First-principles data

crystal	space group	system	theory	remark	result
Si(111) with every top Si atom bearing a single Cl	-	etch step F(g) → F (on its neighbour Si), with the surface's Si-Si parted (the first reaction of F• near the Si-Si back bond of (*Si)2SiCl2; once the site has reacted with 1 Cl2), lateral cell area of 1.15 nm²	r2SCAN+rVV10	an adsorbed atom starts beneath the surface; includes the strain of a crowded layer; its electronic state is in doubt; the etchant has already bound at the start; the saddle may be that of another motion	Si-F distance at the transition state (a bond that the reaction forms) 1.89 Å; lower bound on the transition state's imaginary frequency 131 cm-1
clean α-Al₂O₃(0001) surface	-	reaction Al* + TaCl5(g) → [1 Ta in Al's place, with 2 Cl adsorbed]* + AlCl3(g) at a top Al atom (originally bonded to 3 O), lateral cell area of 1.37 nm²	ωB97M-V//r2SCAN+rVV10	not checked against measurements	reaction energy of the conversion -2.29 eV
SiF3 adsorbed on Mo(321)	-	-	rev-vdW-DF2	-	shortest bond from adsorbate F to surface Mo 2.26 Å; shortest bond from adsorbate Si to surface Mo 2.51 Å; longest F-Si bond length within the adsorbate 1.73 Å
reaction RuCp2* + O* → Ru(Cp)* + cyclo[CH(O)CHCHCHCH]* on Ru(0001)	-	-	harmonic transition-state theory on RPBE//rev-vdW-DF2	the path may rise further; only an estimate, as no saddle converged	log10 of the forward rate constant in s⁻¹ (200 °C, per site at unit coverages) -2.0; log10 of the forward rate constant in s⁻¹ (300 °C, per site at unit coverages) 0.5; log10 of the forward rate constant in s⁻¹ (400 °C, per site at unit coverages) 2.2; log10 of the backward rate constant in s⁻¹ (300 °C, per site at unit coverages) -3.3
the gas-phase reaction B(OMe)3 → B(OMe)2 + OMe	-	-	r2SCAN-D4//PBE0-D3(BJ)	not checked against measurements	bond dissociation enthalpy at 298 K 526.1 kJ/mol
o-HfO₂	Pca2₁	O-site vacancy, charge -1, spin 1/2, on the O site with 4 Hf at a mean 2.18 Å, about C1 symmetry, nucleus: O with 3 Hf at 2.02 to 2.17 Å, 5.5 Å from the atom with the most spin	HSE06	the electron may be partly the host's own	net p spin on the atom (in its PAW sphere) 0.003 electrons
monoclinic Al₃YN₄	Cm	Mg at an interstitial site, ordered alloy, chemical potentials referenced to the elemental phases	HSE06	a lower state may be missing; not checked against measurements	formation energy with Fermi level in mid gap 0.38 eV; most stable charge with Fermi level in mid gap 2 e; formation energy with Fermi level at valence band top (charge +2) -3.36 eV; formation energy with Fermi level at valence band top (charge 0) 2.77 eV
a-InGaZnO (In:Ga:Zn = 1:3:2)	-	O atom (bonded to 2 In and 1 Ga; 2.91 Å from the defect) at interstitial H (charge +1; as a hydroxyl; nearest metals Ga at 2.4 Å, In at 2.7 Å, In at 2.7 Å, Ga at 3.0 Å and Zn at 3.3 Å)	r2SCAN	not checked against measurements; a learned potential made the glass; without the cell's charged background, about 0.2 eV higher per unit of positive charge; with the core hole its sign may differ	initial-state O 1s binding-energy shift (relative to its element's mean in the defect-free film) -0.01 eV; initial-state O 1s binding-energy shift (relative to the same atom without the defect) 0.35 eV
H-covered GaN(0001), with one Al atom in the nearest like top site that isn't bonded to the site	-	reaction H* + H* → H2(g) (recombinative desorption) at two neighbouring top atoms (Ga-H and Ga-H), H coverage of 3/4 monolayer, surface supercell of 1.05 nm²	r2SCAN+rVV10	-	H-H distance at the transition state (a bond that the reaction forms) 0.78 Å; Ga-H distance at the transition state (a bond that the reaction breaks, shorter of two) 2.39 Å; Ga-H distance at the transition state (a bond that the reaction breaks, longer of two) 2.43 Å; lower bound on the transition state's imaginary frequency 399 cm-1
InGaZnO₄ (amorphous)	-	O atom (of a hydroxyl; neighbours Ga at 1.97 Å (which has 5 O), In at 2.15 Å (6 O); H at 0.975 Å; 0.98 Å from the defect) at interstitial H (charge -1; as a hydroxyl; nearest metals Zn at 2.2 Å, Zn at 2.3 Å, Ga at 2.4 Å, In at 2.7 Å and In at 3.0 Å)	r2SCAN ΔSCF	a learned potential made the glass; it may ionize in a larger cell; metals trap two of the electrons, and in HSE06 such forms are almost never as stable as charge +1; includes a lasting rearrangement of the glass; without the cell's charged background, about 0.2 eV higher per unit of positive charge	core-level O 1s binding-energy shift (relative to its element's mean in the defect-free film) 1.39 eV
a-InGaZnO (In:Ga:Zn = 3:1:2)	-	O atom (neighbours Zn at 1.89 Å (which has 5 O), Ga at 2.01 Å (5 O), In at 2.13 Å (5 O), Ga at 2.13 Å (5 O); 3.83 Å from the defect) at an O vacancy holding two H (charge 0; as two H on metals; the missing O was bonded to 2 In and 1 Ga; nearest metals In at 1.8 Å, Ga at 2.1 Å, In at 2.4 Å, Ga at 3.1 Å and Zn at 3.4 Å)	LAK ΔSCF on r2SCAN geometries	not checked against measurements; a learned potential made the glass; includes a lasting rearrangement of the glass	core-level O 1s binding-energy shift (relative to its element's mean in the defect-free film) 0.19 eV
Ge in place of one Ta atom 3.7 Å below the N-terminated ε-TaN(10-11) surface	-	-	r2SCAN+rVV10 on rescaled rev-vdW-DF2 geometries	the same calculation in rev-vdW-DF2 missed its lab check on pure metals; metastable, as a structure with a displaced host atom lies lower	substitution energy (Ge taken from solid Ge, Ta returned to solid Ta) 5.98 eV
zincite (ZnO)	-	Ca–vacancy pair moving on the Zn sublattice, path: the lowest for long-range travel within one plane, charge -2	r2SCAN	not checked against measurements	migration barrier 1.20 eV
neutral Pd atom interacting with a neutral La atom in vacuum	-	lowest electronic state found, head-on collision, vs. center-of-mass energy	scalar-relativistic PBE0	not checked against measurements	distance of closest approach (at 1 eV) 1.832 Å; distance of closest approach (at 3 eV) 1.764 Å; distance of closest approach (at 10 eV) 1.625 Å; distance of closest approach (at 30 eV) 1.436 Å; distance of closest approach (at 100 eV) 1.195 Å; distance of closest approach (at 300 eV) 0.972 Å
orthorhombic TiSi	Pnma	unsupported 0.18-nm-thick nanosheet with (010) faces, made, 1 monolayer	PBEsol on rescaled r2SCAN geometries	this method missed its lab check on elements' work functions; partly reconstructed from the ideal cut; counted from a Fermi level inside its gap	work function 4.31 eV
the gas-phase dissociative electron attachment e⁻ + HfCl3(OAc) → HfCl2(OAc) + Cl⁻	-	-	ωB97M-V//ωB97X-D3(BJ)	not checked against measurements	thermochemical threshold energy at 0 K 1.62 eV